Computed values

HSE06 on r2SCAN geometries gives a Ga atom (bonded to 4 O; 2.85 Å from the defect) at interstitial H (charge -1; as H on metal; nearest metals Zn at 1.6 Å, Ga at 1.8 Å, Ga at 2.7 Å, Ga at 2.8 Å and Ga at 2.8 Å) in a-GaZnO (Ga:Zn = 5:1) (remark: such values missed their lab check; a learned potential made the glass; usually not the lowest form at this charge) a quadrupole coupling C_Q of ⁷¹Ga of 25.2 MHz.